Calculated properties

Q: What does ωB97M-V//ωB97X-D3(BJ) give for gaseous Ga(iPr) (name: isopropylgallium)?
A: The C 2p character of the orbital vacated on vertical ionization is 39 %, the Ga 4p character of the orbital vacated on vertical ionization is 27 %, the Ga 4s character of the orbital vacated on vertical ionization is 18 %, the H 1s character of the orbital vacated on vertical ionization is 8 %, the fraction of the vertically ionized orbital outside the occupied free-atom shells is 5 % and the √⟨r²⟩ of the orbital emptied upon vertical ionization is 2.0 Å.

Q: What does rev-vdW-DF2 give for Al(CH$_{3}$)$_{2}$Cl(ad) → Al(CH$_{3}$)$_{2}$(ad) + Cl(ad) on Al/Ni-terminated NiAl(110) precovered with 12.8 × 10¹⁴ Al atoms/cm² (lateral cell area: 0.94 nm²) (remark: this method missed its lab check on clean surfaces' barriers; further bonds break past the saddle)?
A: The activation energy from the adsorbed reactant is 0.34 eV, the E$_{TS}$ − E(gas-phase reactant) is -0.86 eV and the E$_{TS}$(covered) − E$_{TS}$(clean), both relative to the gas phase is 0.10 eV.

Task: estimate the HSE06 on r2SCAN geometries result for an O atom (bonded to 1 Ga and 2 Zn at 1.82 to 1.97 Å) in amorphous indium gallium zinc oxide with an atomic ratio of In:Ga:Zn = 2:2:1 (defect-free, melt-quenched sample 6) (remark: such values missed their lab check; a learned potential made the glass).
Answer: C_Q(¹⁷O) 4.63 MHz

Task: estimate the TASK on r2SCAN geometries result for Ge (Fd-3m) with Tl on 3.12% of the Ge sites (1.4×10²¹ cm⁻³) (periodic array of neutral dopants, at the undoped r2SCAN lattice, no spin-orbit coupling, conduction band edge taken at L) (remark: not checked against measurements).
Answer: conduction valley offset ΔE$_{Γ}$ from the band edge (undoped host) -0.077 eV, conduction valley shift (E$_{Γ}$ − E$_{c}$)_doped − (E$_{Γ}$ − E$_{c}$)_undoped -0.002 eV, energy separation of the Δ valley at 0.81 ΓX from the conduction band edge in the undoped material 0.439 eV and Δ-valley shift with respect to the CB edge due to doping (valley at 0.81 of Γ→X) -0.008 eV

Task: estimate the transition-state theory on PBE0-D3(BJ) result for the gas-phase reaction TaMe5 + H2O → TaMe4(OH) + CH4 (remark: not checked against measurements; the barrier from the reactants' complex may be much higher).
Answer: log10 of the pseudo-first-order rate constant in s⁻¹ at 100 Pa of co-reactant and 200 °C 1.1, log10 of the pseudo-first-order rate constant in s⁻¹ at 100 Pa of co-reactant and 300 °C 1.3 and log10 of the pseudo-first-order rate constant in s⁻¹ at 100 Pa of co-reactant and 400 °C 1.5

Q: What does optB88-vdW//r2SCAN+rVV10 give for MoCl5 adsorbed on a full inhibitor layer of 1,2,4-triazole (bound by triazole → C2H2N3* + ½ H2; 5.6 per nm²) on bare TiN(100) (1.78 nm² cell) (remark: not checked against measurements; its electronic state is in doubt)?
A: The non-dissociative adsorption energy (negative if bound) is -1.44 eV.

Q: What does r2SCAN meta-GGA give for charge-compensated Sm-doped tetragonal Hf$_{0.5}$Zr$_{0.5}$O$_{2}$ (P42/nmc) with Sm on 6.25% of cation sites and vacancies on 1.56% of O sites (fully relaxed Hf$_{15}$Zr$_{15}$Sm$_{2}$O$_{63}$ supercell, one special quasi-random structure) (remark: not checked against measurements; the tetragonal cell is distorted, and is tetragonal only on average)?
A: The tr(ε$_{∞}$)/3 is 4.84.

Task: estimate the LAK result for Cu$_{2}$KSe$_{2}$ (I4/mmm, no. 139) (crystal structure from r2SCAN).
Answer: ρ₀λ product along a (constant mean free path approximation) 17.6 ×10⁻¹⁶ Ω m², ρ₀λ product along c (constant mean free path approximation) 98.2 ×10⁻¹⁶ Ω m² and ρλ product (constant mean free path, from the direction-averaged conductivity) 24.3 ×10⁻¹⁶ Ω m²